Calculated properties

When a dilute solid solution of iridium in Co$_{6}$AlSi [P4/mmm] is calculated with DFT-r2SCAN, the dissolution energy of iridium is -0.29 eV, the iridium solution energy E$_{sol}$ at saturation is 0.76 eV and the ΔV$_{rel}$(Ir) is 5.6 Å³. We ran DFT-r2SCAN on a dilute solid solution of iridium in Hf$_{6}$N [P$\bar{3}$1m] and found that its dissolution energy of iridium is 0.12 eV, its iridium solution energy E$_{sol}$ at saturation is 2.56 eV and its ΔV$_{rel}$(Ir) is -5.9 Å³. We ran DFT-r2SCAN on a dilute solid solution of iridium in Zr$_{2}$TiC$_{3}$ [P$\bar{3}$m1] and found that its dissolution energy of iridium is 1.53 eV, its iridium solution energy E$_{sol}$ at saturation is 2.00 eV and its ΔV$_{rel}$(Ir) is 14.1 Å³. We ran DFT-r2SCAN on a dilute Ir solute in β-V2N [P-31m] and found that its dissolution energy of iridium is 2.21 eV, its iridium solution energy E$_{sol}$ at saturation is 2.85 eV and its ΔV$_{rel}$(Ir) is 2.7 Å³. We ran DFT-r2SCAN on a dilute solid solution of iridium in fluorite-type cobalt disilicide [Fm$\bar{3}$m] and found that its dissolution energy of iridium is -1.41 eV, its iridium solution energy E$_{sol}$ at saturation is 0.37 eV and its ΔV$_{rel}$(Ir) is 8.1 Å³. When a dilute Ir solute in YSi2 [P6/mmm] is calculated with DFT-r2SCAN, the dissolution energy of iridium is -3.05 eV, the iridium solution energy E$_{sol}$ at saturation is -0.80 eV and the ΔV$_{rel}$(Ir) is -1.5 Å³. We ran DFT-r2SCAN on a dilute solid solution of iridium in Ti$_{4}$AlC$_{3}$ [P6$_{3}$/mmc] and found that its dissolution energy of iridium is -0.10 eV, its iridium solution energy E$_{sol}$ at saturation is 1.80 eV and its ΔV$_{rel}$(Ir) is -3.7 Å³.